Calculated properties

orthorhombic MnCo₄Al₂Cd (space group Pmmm, #47); mBEEF; calculated VBM–CBM gap 0.00 eV
LiAu4Sn (space group F-43m); DFT-r2SCAN; calculated VBM–CBM gap 0.00 eV
trigonal Mg₆S₂SeTe₃ (space group P3m1, #156); evGW0@r2SCAN; calculated VBM–CBM gap 3.29 eV
rhombohedral Mg₄Pd₃Zn (space group R-3m, #166); optB88-vdW; calculated VBM–CBM gap 0.00 eV
trigonal Ir₂CoPdSi₂ (space group P3m1, #156), -3% biaxial strain in the (0001) plane; SOGGA; calculated VBM–CBM gap 0.00 eV
triclinic C₁₀H₁₀Cl₂CdN₆O₂ (space group P-1, #2), at 2 GPa; HSE12s; calculated VBM–CBM gap 3.78 eV
monoclinic BaSrZrS₄ (space group P2₁/m, #11), on the lattice of BaSrTiS4; DFT-PBEsol; calculated VBM–CBM gap 2.07 eV
tetragonal magnesium germanium phosphide (space group I-42d, #122), at 4.5 GPa; OFR2; calculated VBM–CBM gap 1.33 eV [experimental value: MgGeP2 (sphalerite, F-43m) at ambient pressure: band gap = 2.0 eV]
trigonal ordered Si₀.₅Sn₀.₅ (space group P3m1, #156); DFT-HSE06; calculated VBM–CBM gap 0.82 eV
monoclinic MnFe₂PtPd₂ (space group P2/m, #10); PBEsol+DMFT (remark: not the ground state); calculated VBM–CBM gap 0.00 eV
C7H6N2 (space group P21), at 2 GPa; sX-LDA; calculated VBM–CBM gap 3.75 eV
Re3Se2Te4 (space group P-6m2); HSEsol; calculated VBM–CBM gap 0.00 eV
tetragonal KAu₂P (space group I-42d, #122), -1.5% biaxial strain in the (001) plane; B3LYP; calculated VBM–CBM gap 1.78 eV
triclinic PdTe₂Br₆ (space group P-1, #2), at 2 GPa; HSE06+D3(BJ); calculated VBM–CBM gap 1.34 eV
Cs2LiMnI6 (space group P-3m1); BEEF-vdW; calculated VBM–CBM gap 0.00 eV
tetragonal Ni₃FePt₄ (space group P4/mmm, #123); PBEsol+DMFT; calculated VBM–CBM gap 0.00 eV
orthorhombic Ga₂STe₂ (space group Imm2, #44), +1.5% biaxial strain in the (100) plane, other dimensions held; HLE17; calculated VBM–CBM gap 1.82 eV
monoclinic Pd₂SiS₆ (space group C2/m, #12); HSE06+D3(BJ); calculated VBM–CBM gap 1.03 eV
triclinic ordered InAs₀.₅P₀.₅ (space group P1, #1); DFT-r2SCAN; calculated VBM–CBM gap 0.58 eV
cubic Sn₃PbTe₄ (space group Pm-3m, #221), at 3 GPa; DFT-HSE06; calculated VBM–CBM gap 0.00 eV
monoclinic cesium hydrosulfide (space group P2₁/m, #11); DFT-r2SCAN; calculated VBM–CBM gap 3.67 eV
rhombohedral Sn₇S₆Se (space group R-3, #148), +2.25% biaxial strain in the (11-20) plane; DFT-HSE06; calculated VBM–CBM gap 0.00 eV
1T-palladium diselenide, started as octahedral (1T); r2SCAN-L; calculated VBM–CBM gap 0.00 eV [experimental value: PdSe2 (orthorhombic, Pbca): band gap = 0.4 eV (polycrystal, thermal gap, p-type)]
tetragonal Ta₂RuCo (space group P4/mmm, #123), at 8 GPa; WC; calculated VBM–CBM gap 0.00 eV